Simulation summary

When tetragonal silver cadmium indium sulfide (AgCd2InS4) (I-42m) (under 1.5 GPa) is calculated with evGW0@PBEsol, the theoretical Eg is 1.62 eV. We ran LDA on Sc2S2Te (Immm) (+1.5% biaxial strain in the (100) plane) and found that its theoretical Eg is 0.30 eV. When tetragonal Ni-Au compound NiAu3 (P4/mmm) (biaxial ε∥ = -3%, (001) plane) is calculated with r2SCAN, the theoretical Eg is 0.00 eV. We ran TASK on tetragonal cesium strontium fluoride (Cs2SrF4) (I4/mmm) (biaxial ε∥ = +0.5%, (001) plane) and found that its theoretical Eg is 9.21 eV.